Relaxed structures from a DFT study of one N2 molecule in amorphous SiOₓ with x = 1.75 (modelled as Si40O70)

They can include metastable forms, forms that only their symmetry keeps from distorting, and reference structures, such as a clean host or a free molecule. Many lattices were held, and may come from another functional. Learned potentials proposed many of the starting structures, and made any amorphous part.

A cell of the film with one added N2 (2 N, 70 O and 40 Si atoms), relaxed in r2SCAN+rVV10:
112
Lattice="11.761 0.0238 -0.1017 0.0239 11.9247 -0.0263 -0.1014 -0.0263 11.8076" pbc="T T T"
Si 3.451 4.791 0.12
Si 7.59 3.213 0.248
Si 5.597 5.606 0.434
O 6.451 4.253 0.672
Si 1.83 10.76 0.683
O 10.652 0.596 0.757
Si 0.513 0.805 0.904
N 6.365 9.438 0.941
O 9.885 7.27 1.017
Si 9.722 11.218 0.973
O 11.066 3.782 1.139
N 5.683 10.278 1.2
O 1.512 7.355 1.414
O 7.973 2.27 1.49
O 2.707 5.029 1.552
O 5.701 6.476 1.797
O 10.641 10.148 1.753
O 8.405 11.619 1.811
O 0.908 1.429 2.334
Si 1.619 5.975 2.301
Si 11.477 4.652 2.479
Si 7.947 1.069 2.565
Si 9.632 7.075 2.616
O 8.051 7.069 2.925
Si 2.306 10.079 2.868
O 10.264 5.622 3.006
O 6.439 0.943 3.149
O 3.538 9.031 3.105
Si 6.522 6.622 3.177
Si 11.03 9.737 3.273
O 10.314 8.289 3.485
O 0.88 9.534 3.494
O 9.039 1.286 3.75
O 0.063 3.518 3.731
O 2.695 11.427 3.665
Si 0.471 1.935 3.807
O 2.117 6.391 3.788
O 6.522 5.185 3.934
O 5.753 7.774 4.017
O 10.548 10.984 4.229
Si 4.477 8.69 4.39
Si 10.389 0.704 4.468
Si 5.934 1.219 4.668
O 1.812 1.749 4.718
Si 2.81 0.489 4.949
O 4.334 1.069 4.918
O 6.435 2.717 5.025
O 4.966 10.071 5.069
O 4.38 4.294 5.236
Si 6.004 4.267 5.151
Si 2.426 6.726 5.344
O 3.54 7.911 5.453
O 6.658 0.077 5.585
O 10.26 1.081 6.051
O 1.071 7.214 6.104
Si 5.798 10.815 6.233
O 2.36 11.598 6.255
Si 3.379 4.917 6.373
O 6.617 4.897 6.523
O 2.191 3.953 6.86
O 6.618 9.689 7.021
O 0.831 1.94 7.25
O 4.851 11.549 7.311
Si 11.224 1.139 7.359
O 1.536 9.388 7.487
Si 0.934 7.896 7.564
Si 1.583 10.992 7.556
O 0.047 11.518 7.612
O 4.287 5.06 7.73
O 3.529 1.869 7.797
Si 2.115 2.692 7.844
Si 5.889 5.207 7.932
O 11.14 7.893 7.891
O 8.541 8.458 8.107
O 6.152 1.759 8.245
Si 4.777 0.927 8.273
O 6.083 6.714 8.441
Si 7.3 9.444 8.453
O 8.58 2.655 8.632
O 1.784 7.028 8.64
Si 9.98 8.473 8.832
O 7.875 10.849 9.047
O 2.291 11.405 8.958
O 6.449 4.21 9.071
Si 9.983 2.006 9.151
Si 7.061 2.714 9.181
O 10.347 10.008 9.229
O 1.809 3.02 9.397
O 6.315 8.894 9.623
O 4.59 0.377 9.788
Si 5.585 7.462 9.793
O 9.669 0.617 9.931
O 3.981 7.694 9.911
Si 9.253 11.01 9.884
Si 2.485 7.063 10.109
O 10.638 3.032 10.235
O 9.746 7.637 10.192
Si 3.057 0.129 10.261
O 2.622 5.544 10.69
Si 2.206 2.213 10.761
O 7.033 2.308 10.758
O 10.899 5.506 11.07
O 6.048 6.559 11.056
Si 10.613 7.069 11.428
O 9.085 10.544 11.417
Si 10.343 4.048 11.464
O 3.028 11.078 11.532
O 0.857 1.887 11.609
O 3.226 3.17 11.602
O 8.743 4.105 11.637
Si 0.984 7.907 11.725
O 0.91 9.535 11.741

A cell of the film with one added N2 (2 N, 70 O and 40 Si atoms), relaxed in r2SCAN+rVV10:
112
Lattice="11.761 0.0238 -0.1017 0.0239 11.9247 -0.0263 -0.1014 -0.0263 11.8076" pbc="T T T"
O 8.772 4.211 -0.051
Si 1.012 8.022 0.03
O 0.944 9.65 0.045
Si 3.379 4.879 0.235
Si 7.513 3.298 0.366
Si 5.526 5.699 0.548
O 6.382 4.349 0.792
Si 1.755 10.851 0.799
O 10.57 0.681 0.886
Si 0.431 0.891 1.02
O 9.809 7.363 1.132
Si 9.642 11.298 1.09
O 10.999 3.863 1.248
O 1.435 7.441 1.526
O 7.887 2.348 1.605
O 2.641 5.121 1.669
O 5.637 6.58 1.905
O 10.562 10.232 1.875
O 8.31 11.69 1.911
O 0.834 1.517 2.448
Si 1.545 6.062 2.413
Si 11.406 4.735 2.587
Si 7.861 1.139 2.673
Si 9.559 7.16 2.732
O 7.979 7.156 3.043
Si 2.231 10.169 2.983
O 10.189 5.703 3.108
O 3.475 9.132 3.21
O 6.354 1.019 3.262
Si 6.448 6.714 3.292
Si 10.958 9.819 3.392
O 10.247 8.368 3.605
O 0.809 9.615 3.61
O -0.018 3.604 3.846
O 2.614 11.515 3.786
O 8.957 1.352 3.855
Si 0.391 2.02 3.921
O 2.038 6.479 3.902
O 6.438 5.273 4.043
O 5.679 7.862 4.137
O 10.478 11.064 4.351
Si 4.405 8.784 4.501
Si 10.31 0.785 4.579
Si 5.854 1.306 4.78
O 1.73 1.835 4.835
O 4.254 1.159 5.034
Si 2.73 0.577 5.068
O 6.357 2.806 5.128
O 4.891 10.162 5.188
Si 5.924 4.354 5.261
O 4.3 4.379 5.353
Si 2.35 6.817 5.456
O 3.459 8.007 5.559
O 6.58 0.17 5.703
O 10.183 1.171 6.16
O 0.994 7.301 6.217
N 9.862 5.41 6.299
Si 5.722 10.907 6.351
O 2.284 11.686 6.376
Si 3.302 5.008 6.489
O 6.54 4.981 6.633
N 10.338 4.602 6.896
O 2.109 4.05 6.978
O 6.545 9.784 7.139
O 0.758 2.025 7.362
O 4.774 11.641 7.428
Si 11.147 1.232 7.47
O 1.456 9.476 7.604
Si 0.858 7.983 7.678
Si 1.504 11.081 7.675
O -0.031 11.608 7.724
O 4.213 5.152 7.844
O 3.448 1.962 7.909
Si 2.034 2.785 7.96
Si 5.815 5.296 8.044
O 11.063 7.974 8.003
O 8.465 8.546 8.221
Si 4.695 1.021 8.387
O 6.07 1.854 8.359
O 6.012 6.805 8.55
Si 7.228 9.536 8.57
O 8.499 2.735 8.749
O 1.707 7.112 8.752
Si 9.906 8.559 8.944
O 2.211 11.488 9.082
O 6.379 4.303 9.185
O 7.809 10.938 9.163
Si 9.909 2.094 9.261
Si 6.981 2.803 9.297
O 10.278 10.093 9.336
O 1.728 3.111 9.514
O 6.242 8.984 9.738
O 4.509 0.473 9.902
Si 5.51 7.553 9.902
O 9.605 0.705 10.049
O 3.906 7.78 10.015
Si 9.188 11.098 9.997
Si 2.411 7.149 10.22
O 10.563 3.125 10.342
O 9.671 7.723 10.304
Si 2.979 0.219 10.38
O 2.549 5.632 10.806
Si 2.124 2.302 10.877
O 6.949 2.4 10.875
O 10.821 5.595 11.188
O 5.974 6.652 11.168
Si 10.537 7.159 11.543
O 9.029 10.621 11.527
Si 10.27 4.133 11.576
O 0.774 1.972 11.723
O 3.144 3.259 11.72
O 2.962 11.175 11.66
